Calculations on Co6MgAs3P (space group Amm2, orthorhombic) with DFT (r2SCAN) yield a calculated band gap of 0.0 eV.